{"formula": "Cd(HF)(AsF6)2", "sg": "P21/c, #14", "case": "In dopant on a Cd site (In(Cd))", "xc": "r²SCAN with HSE06 band edges", "FWHM at 300 K of the luminescence from hole capture by a centre of charge 0 [eV]": 0.87}
{"formula": "double perovskite Ba2YSbO6", "case": "N dopant on an O site (N(O))", "xc": "r²SCAN with HSE06 band edges", "PL FWHM (300 K, electron capture, initial charge 0) [eV]": 0.64}
{"formula": "Mo2Se3S", "sg": "P3m1, #156", "case": "missing Mo atom (v(Mo)), site 1b at 1/3 2/3 0.49", "xc": "r²SCAN+rVV10 with HSE06 band edges", "PL FWHM (300 K, electron capture, initial charge 0) [eV]": 0.17}
{"formula": "K2GeSe3", "sg": "P-1, #2", "case": "Se on the Ge site (Se(Ge))", "xc": "r²SCAN+rVV10 with HSE06 band edges", "FWHM at 300 K of the luminescence from hole capture by a centre of charge -1 [eV]": 0.49}
{"formula": "O1-NiO2", "sg": "P-3m1", "case": "Cl on O's site", "xc": "r²SCAN+rVV10 with HSE06 band edges", "FWHM at 300 K of the luminescence from hole capture by a centre of charge 0 [eV]": 0.29}
{"formula": "BaTa2O6", "sg": "P-31m", "case": "O vacancy", "xc": "r²SCAN with HSE06 band edges", "FWHM at 300 K of the luminescence from hole capture by a centre of charge +1 [eV]": 0.78}
{"formula": "CuAu-ordered GaAlAs2", "case": "As on the Ga site (As(Ga))", "xc": "DFT-HSE06", "FWHM at 300 K of the luminescence from hole capture by a centre of charge 0 [eV]": 0.22}
{"formula": "hexagonal InGaO3", "case": "missing Ga atom (v(Ga))", "xc": "r²SCAN with HSE06 band edges", "FWHM at 300 K of the luminescence from hole capture by a centre of charge -1 [eV]": 0.52}